First-principles data

G0W0 from HSE06 with spin-orbit coupling gives Tl2PoTe3 (space group #164) (start: HSE06) an energy margin of the topological classification (G0W0) of 0.28 eV, an E_inv (G0W0, negative for inverted bands) of 0.28 eV and a persistent inversion energy in the single-shot GW approximation of 0.28 eV.

G0W0 from HSE06 with spin-orbit coupling gives AgInGe2As4 (space group #82) (start: HSE06) an energy margin of the topological classification (G0W0) of 0.09 eV and an E_inv (G0W0, negative for inverted bands) of 0.09 eV.